DFT-PBEsol predicts that Ga3Al2P4Sb (space group R3m, no. 160) has a bulk modulus B0 of 75 GPa. PET-OMat-S (machine-learned potential) gives InSbS4 (space group I-4, no. 82) a bulk modulus B0 of 10 GPa. PET-MAD-S 1.6 (machine-learned potential) gives ZrTaSn2S8 (space group C2/m) a bulk modulus B0 of 40 GPa. DFT-PBEsol gives Ir2CoAl4 (space group R-3m, no. 166) a bulk modulus B0 of 183 GPa. DFT (LDA) predicts that TaWMoRu (space group F-43m, no. 216) has a bulk modulus B0 of 300 GPa. DFT-PBEsol predicts that TiAuIn2 (space group P4/mmm) has a bulk modulus B0 of 113 GPa. DFT-PBEsol gives Rh2Cu3Al3 (space group P-62m, no. 189) a bulk modulus B0 of 158 GPa. N12 predicts that Cd2Hg3STe4 (space group Cm) has a bulk modulus B0 of 40 GPa. PET-OMat-S (machine-learned potential) predicts that Hf2PtAl3 (space group Cmmm, no. 65) has a bulk modulus B0 of 130 GPa. DFT-PBEsol predicts that TiVGe (space group P-62m, no. 189) has a bulk modulus B0 of 163 GPa. DFT-PBEsol predicts that Ca2AuB (space group R3m, no. 160) has a bulk modulus B0 of 29 GPa. DFT-PBEsol gives RbAgSiF6 (space group P312, no. 149) a bulk modulus B0 of 25 GPa. DFT-r2SCAN predicts that MgCrO4 (space group Cmcm) has a bulk modulus B0 of 73 GPa. DFT-PBEsol gives Ru4CoNi5 (space group P2/m, no. 10) a bulk modulus B0 of 259 GPa. DFT-PBEsol gives scandium tantalate (space group Pnc2, no. 30) a bulk modulus B0 of 181 GPa. DFT-PBEsol gives CaCdH2O2F2 (space group Pm) a bulk modulus B0 of 76 GPa. PET-OMAD-S (machine-learned potential) gives BaCaAg2P2 (space group P-3m1, no. 164) a bulk modulus B0 of 61 GPa. DFT-PBEsol predicts that Ca3Ag2Ge (space group P4/mmm, no. 123) has a bulk modulus B0 of 45 GPa. DFT-HSE06 predicts that ScHfIrCu (space group F-43m, no. 216) has a bulk modulus B0 of 157 GPa. PET-OMat-S (machine-learned potential) predicts that ordered Ga0.5Al0.5Bi (space group I-42d, no. 122) has a bulk modulus B0 of 35 GPa. PET-OMat-S (machine-learned potential) predicts that ScZr2Zn6 (space group P6/mmm, no. 191) has a bulk modulus B0 of 93 GPa. SevenNet-l3i5+D3(BJ) (machine-learned potential) predicts that MgSnN2 (space group Cm) has a bulk modulus B0 of 118 GPa. DFT-HSE06 gives ScRhNi2 (space group P4/mmm, no. 123) (remark: doubtful: it relaxed to a cell whose proportions differ from the given one's by over 8%) a bulk modulus B0 of 143 GPa. PET-OMat-S (machine-learned potential) gives Sc2AuGa3 (space group P3m1, no. 156) a bulk modulus B0 of 87 GPa. PET-OMat-S (machine-learned potential) predicts that YRuGa (space group P-62m) has a bulk modulus B0 of 112 GPa. MACE-MPA-0 (machine-learned potential) predicts that Hf2CrN3 (space group Immm) has a bulk modulus B0 of 217 GPa. DFT-PBEsol predicts that Sr2MgBi2 (space group Cmc21, no. 36) has a bulk modulus B0 of 29 GPa. DFT-r2SCAN predicts that SnSiSe3 (space group R-3, no. 148) (remark: doubtful: it relaxed to a cell whose proportions differ from the given one's by over 8%) has a bulk modulus B0 of 23 GPa. DFT-r2SCAN predicts that B3P2Bi (space group P3m1) has a bulk modulus B0 of 128 GPa. MACE-MPA-0 (machine-learned potential) predicts that NiAg3 (space group Pmmm) (remark: doubtful: it relaxed to a cell whose proportions differ from the given one's by over 8%) has a bulk modulus B0 of 98 GPa. AFQMC predicts that zinc-blende SnC (space group F-43m) has a bulk modulus B0 of 144 GPa. DFT-PBEsol gives LiAg3TiSeS3 (space group R3m, no. 160) a bulk modulus B0 of 38 GPa.